Simulation summary

r2SCAN+rVV10 gives the RbTl$_{3}$Cl$_{2}$F$_{2}$(01$\bar{1}$2) surface (space group R$\bar{3}$m) a surface energy of 0.26 J/m2.

r2SCAN predicts that the Sr$_{21}$Gd$_{2}$O$_{24}$(40$\bar{1}$) surface (space group P2/m) has a surface energy of 0.64 J/m2.

r2SCAN gives the (2-1-13) surface of Na8Ta9N18 (space group P-31m) a surface energy of 0.80 J/m2.

r2SCAN+rVV10 predicts that the Be$_{2}$TeSe(120) surface (space group Pna2$_{1}$) has a surface energy of 0.57 J/m2.